compound  symmetry  functional  result
Ga$_{4}$InCuS$_{8}$  P$\bar{4}$2m  PET-OMAD-S (machine-learned potential)  elastic constant C44 31.62 GPa; Poisson's ratio (Hill average) 0.276; longitudinal speed of sound in a polycrystal 4.400 km/s; transverse speed of sound in a polycrystal 2.447 km/s; elastic Debye temperature 295.1 K
IrKSe$_{2}$  R$\bar{3}$m  PBEsol  bulk modulus 62 GPa
MgAgSbO$_{4}$  I$\bar{4}$  HSE06  calculated smallest direct gap 2.946 eV
SrMgAu2Ga2  P-3m1  HSE06  density of states within about 0.2 eV of the Fermi level 0.291 states/eV per atom